DFT results

Ba<sub>2</sub>Au<sub>6</sub>AgZn (C2/m, monoclinic); MACE-MPA-0 (machine-learned potential) (remark: doubtful); V/N 26.4 Å³/atom
α-quartz SiO2 (P3221), Sn substituting for Si, 1 in 9; hybrid DFT (HSE06); calculated largest E<sub>g</sub> near the Fermi energy 6.156 eV; calculated E<sub>LUMO</sub> − E<sub>HOMO</sub> 6.156 eV [expt.: undoped SiO2 (quartz, P3121): band gap 9.0 eV (approximate)]
Ba<sub>2</sub>MnReO<sub>6</sub> (I4/mmm, tetragonal), neutral vacant oxygen site (site 1 of 2), 30-atom cell; DFT (r2SCAN) (remark: doubtful); density of states N(E) averaged over approximately E<sub>F</sub> ± 0.4 eV 0.342 states/eV per atom; electron spin polarization in an energy window around E<sub>F</sub> -46.19 %; total spin magnetic moment of the cell 8.604 μB; largest on-site spin moment 4.207 μB
(11-20)-oriented ordered Sc<sub>0.5</sub>In<sub>0.5</sub>N surface (P3m1, trigonal), 8.9 Å film; hybrid DFT (HSE06); ionization potential 5.01 eV